Computed values

## rhombohedral ordered LaIn0.25Ga0.75 (R-3m)
DFT-PBEsol results
E_f: -0.5 eV per atom

## tetragonal TiAgZn6 (P4/mmm), Zr at the Ti position (Zr_{Ti}), site fraction 1/4
DFT-r2SCAN results
cell length a: 4.100 Å
c-axis length: 7.104 Å
average nearest-neighbor distance at the 12-coordinate dopant site: 2.826 Å
relative change in mean atomic volume: 1.533 %

## MgCd2SSe2 (P3m1)
DFT-PBEsol results
bulk modulus K: 73 GPa

## monoclinic ScInZnSe3 (P2_1/m), (0 1 0) surface, 7.8-Å-thick slab
TASK results
theoretical E_g^dir: 2.099 eV